When the Lu₂Al₂GeSi(100) surface (space group Imm2, orthorhombic) (slab thickness = 7.9 Å) is calculated with RPBE+D3, the workfunction is 3.53 eV. We ran PBEsol on the MnP-type PtSi(010) surface (slab thickness = 5.4 Å) and found that its average nearest-neighbor distance is 2.376 angstrom, its film thickness (nucleus to nucleus) is 3.494 angstrom and its min. internuclear distance is 2.360 angstrom. We ran PBEsol on the CdHg₂S₃(112̄0) surface (space group P3m1, trigonal) (slab thickness = 4.2 Å) and found that its computed direct band gap is 1.421 eV. When Pt2Ni2SiGe3 (space group I4mm) is calculated with PBE (remark: doubtful: it includes the strain energy of another functional's geometry), the enthalpy of formation is -0.26 eV atom⁻¹.